According to DFT (r2SCAN), BaCaSi2O6 in P4/mmm has a formation energy of -2.89 eV per atom.